First-principles data

Formula; Symmetry; Case; Method; Result
MnBi2Se4; C2/m, #12; (001) plane strained biaxially by -1.5%, remaining dimensions unchanged; DFT-PBE; calculated E_gap 0.21 eV
SnGeSSe; Pm; +3% biaxial strain in the (001) plane; DFT (LDA); mh* (harmonic average over directions) 0.625 m0
Li4CoCuIn2; R3m, #160; -; DFT-PBEsol; enthalpy of formation -0.11 eV atom⁻¹
NaAuSe; P4/nmm, #129; -; DFT (LDA); lowest zone-center optical phonon frequency (negative if imaginary) -49.85 1/cm